DFT-HSE06 gives V_P× (next to 1 Ga and 3 In) in GaIn₂P₂As in P3m1, #156 (simulation box of 24 atoms) a calculated widest gap in the density of states around EF of 0.509 eV and a calculated gap between the highest occupied and lowest unoccupied levels of 0.000 eV.
DFT-PBE predicts that a neutral O vacancy (site 1 of 5) in NbVO5 in Cc (28-atom cell) (remark: doubtful) has a calculated widest gap in the density of states around EF of 1.688 eV.
DFT-HSE06 gives ordered WS₁.₇₅Te₀.₂₅ in P3m1, #156 a calculated widest gap in the density of states around EF of 0.875 eV and a calculated gap between the highest occupied and lowest unoccupied levels of 0.875 eV.
BLYP gives Cd_Zn (next to 1 S and 3 Se) in ordered ZnS₀.₅Se₀.₅ in P3m1, #156 (1-in-18 replacement) a calculated widest gap in the density of states around EF of 1.616 eV and a calculated gap between the highest occupied and lowest unoccupied levels of 1.616 eV.
rev-vdW-DF2 predicts that Hᵢ× in MoSeTe in P-6m2, #187 (simulation box of 24 atoms) has a calculated widest gap in the density of states around EF of 0.384 eV and a calculated gap between the highest occupied and lowest unoccupied levels of 0.000 eV.
HSE06@PBE gives a neutral Nb-on-Ta antisite in Li2TaNbO6 in R3 (40-atom cell) a calculated widest gap in the density of states around EF of 5.968 eV and a calculated gap between the highest occupied and lowest unoccupied levels of 5.968 eV.
Experiment gives undoped SiO2 (quartz, P3121) a band gap of 9.0 eV (approximate). HSE06@PBE predicts that N_O in α-quartz silica (5.56% N substitution) has a calculated widest gap in the density of states around EF of 3.664 eV, a calculated gap between the highest occupied and lowest unoccupied levels of 2.882 eV, a net spin magnetization integrated over the cell of 1 μ_B and a largest on-site spin moment of 0.284 μ_B.
DFT-PBEsol gives Ti_Ge× in Mg₂TiGeO₆ in R3, #146 (simulation box of 40 atoms) a calculated widest gap in the density of states around EF of 3.369 eV and a calculated gap between the highest occupied and lowest unoccupied levels of 3.369 eV.
Experiment gives undoped ZnTe (cubic, F-43m) a band gap of 2.26 eV (300 K). HSE06@PBE predicts that Teᵢ× in ZnTe (zinc telluride) in P6₃mc, #186 (simulation box of 36 atoms) has a calculated widest gap in the density of states around EF of 1.218 eV and a calculated gap between the highest occupied and lowest unoccupied levels of 1.218 eV.
DFT-r2SCAN gives N_C (3-fold site) in ZrSiC₂ in P6₃mc, #186 (6.25% N substitution) a calculated widest gap in the density of states around EF of 1.127 eV and a calculated gap between the highest occupied and lowest unoccupied levels of 0.000 eV.
HSE06@PBE gives HfZrS3Se in P3m1 a calculated widest gap in the density of states around EF of 1.233 eV and a calculated gap between the highest occupied and lowest unoccupied levels of 1.233 eV.
B3LYP gives V_Y× in YScInN₃ in P3m1, #156 (simulation box of 24 atoms) (remark: doubtful: the moment doesn't fit the electron count, so bands are partly filled on this k-mesh) a calculated widest gap in the density of states around EF of 1.684 eV, a calculated gap between the highest occupied and lowest unoccupied levels of 0.000 eV, a net spin magnetization integrated over the cell of 1.5 μ_B and a largest on-site spin moment of 0.318 μ_B.
HSE06@PBE gives a neutral S vacancy (site 4 of 6) in Cd5HgS6 in Pm (24-atom cell) a calculated widest gap in the density of states around EF of 2.253 eV and a calculated gap between the highest occupied and lowest unoccupied levels of 2.253 eV.
DFT-HSE06 gives V_Al× (site 2 of 3) in ordered In₀.₂₅Al₀.₇₅N in P3m1, #156 (simulation box of 32 atoms) a calculated widest gap in the density of states around EF of 0.664 eV, a calculated gap between the highest occupied and lowest unoccupied levels of 0.518 eV, a net spin magnetization integrated over the cell of 3 μ_B and a largest on-site spin moment of 0.562 μ_B.
DFT-PBE predicts that V_Al× (site 1 of 2) in Ga₂AlP₃ in P3m1, #156 (simulation box of 36 atoms) has a calculated widest gap in the density of states around EF of 1.006 eV and a calculated gap between the highest occupied and lowest unoccupied levels of 0.000 eV.
PBE+D3(BJ) gives ordered HgSe₀.₅Te₀.₅ in R3m, #160 a calculated widest gap in the density of states around EF of 0.205 eV and a calculated gap between the highest occupied and lowest unoccupied levels of 0.000 eV.